Y$_4$GaTe$_3$(121) slab in No. 13 by r²SCAN (remark: on (121), N next to Y, H to Ga and Y) → barrier to splitting adsorbed NH3 in r2SCAN 0.94 eV, transition-state energy for splitting NH3 in r2SCAN -0.15 eV, energy of NH3's fragments side by side in r2SCAN -1.15 eV
Rb$_4$V$_2$O$_7$ in No. 12 by r²SCAN → density 3.69 g/cm³, energy above competing phases -13 meV/atom, cohesive energy 4.94 eV/atom